crystal  symmetry  case  method  remark  result
bare GaN(10-10)  -  band of the antisymmetric C-H stretch of CH3 bonded to Si (the 3rd highest in wavenumber of 3 such; 2 modes per cell) at the reacting site after the step SiMe3(NMe2) → SiMe3* + NMe2*, 1.0 nm² cell  r2SCAN+rVV10  the product may have lower forms  intensity-weighted average harmonic wavenumber 3037 cm-1; Morse-corrected vibrational frequency 2907 cm-1; harmonic frequency with H replaced by D 2242 cm-1
transition state for diffusion of O into the Si-terminated C49-TiSi2(021) surface  -  axes a < c < b, the most weakly bound atom of an adsorbed layer of 9.8 O atoms/nm² (8 per cell), with the others left on the surface, between its most stable site up to 2.37 Å deep and that 2.37 to 4.73 Å deep  rev-vdW-DF2  the real surface would probably be partly covered by its own adatoms; the layer reconstructs the surface, and other reconstructions may be lower; a whole plane shifted sideways, so it may depend on the slab's size  largest O-induced displacement of a host atom (all O atoms in the cell combined) 1.02 angstrom; host-lattice strain energy per cell due to all O atoms 5.18 eV
hexagonal La₂O₃  -  nitrogen–zirconium complex (N(O)–Zr(La)), charge +3, at a 4-fold site of O, C1 symmetry, local vibrational mode: the only one found about its light atoms, mainly a stretch of O-N  HSE06 at r2SCAN's lattice  its lab check passed, but had no case like this  ν_harm 1141 cm-1
corundum (Al₂O₃)  -  gallium–vacancy complex (Ga(Al)–V(O)), net spin 0 μB at charge +2 and 1 μB at charge +1, in a metastable form at charge +2  HSE06  one charge is never the lowest (negative U)  total mass-weighted distortion ΔQ (+2/+1) 2.81 amu^½ Å; ΔR_max between charge states +2 and +1 0.29 angstrom
Eu-substituted polar orthorhombic Hf₀.₅Zr₀.₅O₂ with Eu on 12.5% of cation sites and 3.12% of the O sites vacant to compensate it  -  stress-free, one quasi-random Hf14Zr14Eu4O62 cell  LDA  not checked against measurements  a-axis lattice parameter 5.210 angstrom; b 5.047 angstrom; c-axis length 5.091 angstrom
InP  F-43m  ordered alloy with Te on 1 of 8 P sites, neutral In8P7Te cell of symmetry F-43m, in tension along [111], other stresses relaxed  r²SCAN  -  σ_true at 15% tensile strain 9.55 GPa; σ_true at 16.7% tensile strain 9.76 GPa; σ_true at 17.5% tensile strain 9.76 GPa; σ_true at 18.8% tensile strain 9.46 GPa; σ_true at 20% tensile strain 8.60 GPa
rutile GeO2  P42/mnm  vanadium (V, which isn't a vacancy) on Ge's site, charge 0, spin 1/2, about D2h symmetry, nucleus: O with 3 Ge at 1.88 to 1.91 Å, 3.34 Å from the atom with the most spin, mean of 4 alike  PBEsol on HSE06 geometries  -  a_iso(¹⁷O) -0.76 MHz; uniaxial hyperfine constant b of the oxygen-17 nucleus (A∥ = a + 2b) -0.22 MHz; ¹⁷O quadrupole coupling constant 7.82 MHz; net unpaired spin inside the atomic Voronoi polyhedron 0.001 electrons
amorphous mixed oxide of indium, gallium and zinc in the atomic proportions 1:3:6  -  H atom (neighbours Zn at 1.67 Å (which has 3 O), Zn at 1.70 Å (2 O); nearest O at 2.58 and 2.75 Å) at an O vacancy holding one H (charge -1; as H on metal; the missing O was bonded to 1 Ga and 3 Zn; nearest metals Zn at 1.5 Å, Ga at 1.7 Å, Zn at 2.0 Å, Zn at 2.3 Å and Ga at 3.4 Å)  HSE06 on r2SCAN geometries  such values missed their lab check, which had only other elements; a learned potential made the glass; metals trap two of the electrons, and in HSE06 such forms are almost never as stable as charge +1  quadrupolar coupling C_Q(²H) 0.059 MHz; η (EFG) 0.42
otherwise H-terminated diamond (111) surface  -  reaction PH3(g) → PH2* + H* (dissociative adsorption) at two neighbouring top atoms (bare C and bare C), 0.88 nm² cell  r2SCAN+rVV10  a structure isn't fully relaxed; its electronic state is in doubt  zero-point energy correction to the transition-state energy relative to the separated reactants 0.00 eV; zero-point vibrational contribution to ΔE_ads in the pre-reaction state 0.04 eV; zero-point energy correction to the reaction energy from the separated reactants to the product 0.23 eV
fluorine at the coincidence-lattice interface between the (001) faces of Cu and TiN  -  one solute atom per 0.83 nm², matched at 13:9 surface cells, rotated by 33.7°, TiN strained by 1.5% and 1.5%  PBEsol  not checked against measurements; an idealized interface, with no sites tried inside the TiN  segregation energy at the most stable site, relative to a substitutional site in bulk Cu (negative = favorable segregation) -2.06 eV
gas-phase protonolysis Sn(N(CH₃)₂)4 + CH₃OH → Sn(N(CH₃)₂)3(CH₃O) + HN(CH₃)₂  -  -  ωB97X-D3(BJ)  -  entropy of the singlet transition state relative to the separated reactants at 298 K and 1 bar -170.9 J/(mol K); ZPE(TS) − ΣZPE(isolated reactants) for the singlet path -1.3 kJ/mol
stibnite (Sb₂S₃)  -  rhenium substitutional on antimony, on the 4c site with 6 S neighbours at a mean 2.84 Å  HSE06  this charge state isn't settled  Re–S nearest-neighbour bond length for charge 0 2.37 angstrom; off-center displacement of Re (charge state 0) 0.11 angstrom; Re–S nearest-neighbour bond length for charge -1 2.36 angstrom; off-center displacement of Re (charge state -1) 0.12 angstrom; Re–S nearest-neighbour bond length for charge -2 2.37 angstrom; off-center displacement of Re (charge state -2) 0.11 angstrom
ZrO₂:La (6.25 cat%) in the monoclinic P21/c phase with compensating V_O on 1.56% of sites  -  clamped to the polar phase's (001) plane at +3% biaxial strain, in its own lowest orientation, one quasi-random Zr30La2O63 cell  PBEsol  not checked against measurements  energy relative to the polar orthorhombic Pca2_1 film -81.7 meV per formula unit
amorphous oxide of In and Zn in the atomic ratio 1:3  -  Zn atom (bonded to 3 O; to 4 O without the defect; 1.79 Å from the defect) at an O vacancy (charge 0; the missing O was bonded to 2 In and 2 Zn; nearest metals Zn at 1.8 Å, In at 2.2 Å, In at 2.2 Å, Zn at 2.4 Å and Zn at 3.1 Å)  r²SCAN  not checked against measurements; a learned potential made the glass; it may ionize in a larger cell; with the core hole its sign may differ  Zn 1s binding energy shift in the initial-state approximation, relative to the Zn mean in the pristine film 0.91 eV; ΔEB(Zn 1s, initial state) with respect to the same site in the defect-free cell 0.83 eV
orthorhombic Hf0.5Zr0.5O2 between TiN(111) electrodes with 5.6 more O per nm²  -  Zr atom (bonded to 6 O at 2.08 to 2.40 Å and 1 N at 2.10 Å; bonded to the added N; 2.7 Å into the orthorhombic Hf0.5Zr0.5O2 from the electrode's outer plane that the polarization points away from) at N on O's site (1.3 Å outside the electrode's outer plane that the polarization points away from) in a stack  PBEsol ΔSCF on r2SCAN geometries  atoms' shifts narrowly missed their lab check; one small model of the interface; the oxide has a head-to-head domain wall; without the defect, a final state screened by an electron from the metal, up to 1 eV under the poorly screened one; a final state screened by an electron from the metal, up to 1 eV under the poorly screened one  ΔBE (Zr 3d, same atom, with defect minus without) -0.37 eV; initial-state contribution to the Zr 3d core-level shift relative to the same atom without the defect -0.44 eV; final-state term of ΔEB(Zr 3d) relative to the same atom in the defect-free model 0.07 eV
Cl-covered Ge(001)-2×1  -  neutral S atom on Ge's site, 1.28 nm² cell  rev-vdW-DF2//r2SCAN+rVV10  r2SCAN+rVV10 missed its lab check; includes a rearrangement of the surface; other bonds change too  layer-9-to-top-layer segregation energy, negative values favour segregation -0.96 eV